Crystal; Symmetry; Case; Method; Remark; ΔE_B(Na 1s) relative to Na_Zn (q = -1) [eV]
zinc-blende ZnS; F-43m, cubic; Na-Na pair (NaZn–NaZn), charge 0, atom: Na with 6 S at 2.59 to 3.24 Å and 3 Zn at 2.90 to 3.00 Å, part of the defect; PBEsol ΔSCF on r²SCAN geometries; such values missed their lab check, which had only other elements; 1.40